r2SCAN+rVV10 run on unsupported 8-cation-layer Hf₀.₅Zr₀.₅O₂ (112) slab cleaved from the tetragonal P42/nmc phase, cations ordered in alternating Hf and Zr planes, 5 H₂O added to each face of the 37 Å² surface cell, Miller indices for a 3.6 × 3.6 × 5.2 Å cell (remark: not checked against measurements; it may have no barrier to the lower form; some molecules are loosely bound and turn easily; sensitive to the arrangement of H; only metastable) finished: avg. O bond length (O CN = 3, lower-E_vac side) = 2.08 angstrom, average QTAIM atomic charge of O coordinated to 3 cations at the surface with the lower vacuum level = -1.30 e, average cation–OH bond length for OH coordinated to 1 cation on the lower-vacuum-level face = 2.15 angstrom, average partial charge (Bader) on OH attached to 1 cation on the face where the vacuum level is lower = -0.69 e, average bond length of 2-fold cation-coordinated OH at the termination with the lower vacuum level = 2.20 angstrom, average Bader charge of OH bridging 2 cations on the termination with the lower vacuum level = -0.70 e